reaction Ni(acac)2* → Ni(CH3C(O)CC(CH3)O)(acac)* + H* on Al/Ni-terminated NiAl(110) precovered with 2.4 CH3 per nm², 1.64 nm² cell, acac: acetylacetonate by RPBE//rev-vdW-DF2 -> energy of the transition state less that on the clean surface, both relative to the gas 0.29 eV